crystal, symmetry, system, theory, remark, "ΔEB(C 1s) relative to the perfect crystal (initial state, mean of 2 atoms 1.7 Å from the defect centre) [eV]", "initial-state C 1s BE shift vs. pristine bulk (one atom, 1.8 Å from defect center) [eV]", "ΔEB(C 1s) relative to the perfect crystal (initial state, mean of 2 atoms 2.0 Å from the defect centre) [eV]", "initial-state C 1s BE shift vs. pristine bulk (one atom, 2.1 Å from defect center) [eV]", "initial-state C 1s BE shift vs. pristine bulk (one atom, 2.2 Å from defect center) [eV]", "initial-state ΔEB(C 1s), defective minus perfect crystal, for a single atom 2.4 Å from the defect centre (lower signed value of 2 site types there) [eV]"
C, Fd-3m, "S on C's site next to interstitial H, charge -1", r2SCAN meta-GGA, such values missed their lab check; one k-point can split like atoms by about 0.3 eV, -1.71, -1.62, -0.69, -0.63, -0.65, -1.24